cesium sodium hexacyanoferrate(III) (space group P2<sub>1</sub>/c) | r2SCAN meta-GGA | E<sub>f</sub>: -0.20 eV atom⁻¹
LaCo13 (space group Fm-3c) | r2SCAN meta-GGA | E<sub>f</sub>: -0.01 eV atom⁻¹
KEr(NH<sub>2</sub>)<sub>4</sub> (space group C2/c) | r2SCAN meta-GGA | E<sub>f</sub>: -0.64 eV atom⁻¹
CeY<sub>2</sub>UO<sub>8</sub> (cerium yttrium uranium oxide) (space group Pmmm) | r2SCAN meta-GGA | E<sub>f</sub>: -3.73 eV atom⁻¹
cesium hexachloroplumbate(IV) (space group Fm-3m) | r²SCAN+rVV10 | E<sub>f</sub>: -1.69 eV atom⁻¹
Li-Ca-Rh compound LiCa<sub>2</sub>Rh<sub>3</sub> (space group R-3m) | r2SCAN meta-GGA | E<sub>f</sub>: -0.37 eV atom⁻¹
Pd<sub>8</sub>PtAs<sub>2</sub> (palladium platinum arsenide) (space group C2/m) | r2SCAN meta-GGA | E<sub>f</sub>: -0.23 eV atom⁻¹
Zr-Sn compound Zr<sub>3</sub>Sn (space group Cmcm) | r2SCAN meta-GGA | E<sub>f</sub>: -0.40 eV atom⁻¹
Ba<sub>2</sub>CaCuGa<sub>2</sub>F<sub>14</sub> (space group C2/c) | r2SCAN meta-GGA | E<sub>f</sub>: -3.39 eV atom⁻¹
Ba<sub>2</sub>InV<sub>3</sub>O<sub>11</sub> (barium indium vanadium oxide) (space group P2<sub>1</sub>/c) | r2SCAN meta-GGA | E<sub>f</sub>: -2.76 eV atom⁻¹
SrAu<sub>2</sub>Si<sub>2</sub> (strontium gold silicide) (space group P4/nmm) | r2SCAN meta-GGA | E<sub>f</sub>: -0.49 eV atom⁻¹
SrCoTaO5 (space group C2/c) | r²SCAN+U | E<sub>f</sub>: -2.67 eV atom⁻¹
Rb<sub>3</sub>KNp<sub>2</sub>Te<sub>6</sub> (rubidium potassium neptunium telluride) (space group C2/m) | r²SCAN+rVV10 | E<sub>f</sub>: -1.24 eV atom⁻¹
AgInHfS<sub>4</sub> (silver indium hafnium sulfide) (space group Imma) | r2SCAN meta-GGA | E<sub>f</sub>: -1.09 eV atom⁻¹
Rb<sub>2</sub>KAgF<sub>6</sub> (rubidium potassium silver fluoride) (space group I4/m) | r2SCAN meta-GGA | E<sub>f</sub>: -2.34 eV atom⁻¹
Sr-Ca-Pd compound SrCa<sub>4</sub>Pd<sub>5</sub> (space group P4/mmm) | r2SCAN meta-GGA | E<sub>f</sub>: -0.63 eV atom⁻¹
Ba-Zn-Al compound BaZn<sub>3</sub>Al<sub>3</sub> (space group P2<sub>1</sub>/m) | r2SCAN meta-GGA | E<sub>f</sub>: -0.16 eV atom⁻¹
CsRhPbH<sub>6</sub> (cesium rhodium lead hydride) (space group P3m1) | r2SCAN meta-GGA | E<sub>f</sub>: -0.15 eV atom⁻¹
Y<sub>4</sub>Ta<sub>2</sub>Ge<sub>3</sub>C<sub>3</sub> (space group C2/c) | r2SCAN meta-GGA | E<sub>f</sub>: -0.73 eV atom⁻¹
RbCdSbI<sub>6</sub> (space group P312) | r²SCAN+rVV10 | E<sub>f</sub>: -0.75 eV atom⁻¹
C4H20MnN4Te2 (space group C2/c) | r²SCAN+rVV10 | E<sub>f</sub>: -0.25 eV atom⁻¹
CaFeRhC<sub>2</sub> (calcium iron rhodium carbide) (space group I-4m2) | r2SCAN meta-GGA | E<sub>f</sub>: 0.12 eV atom⁻¹
Hf2ZrNiPd3As4 (space group Pm) | r2SCAN meta-GGA | E<sub>f</sub>: -0.85 eV atom⁻¹
SrAu3Ga5 (space group Cmcm) | r2SCAN meta-GGA | E<sub>f</sub>: -0.38 eV atom⁻¹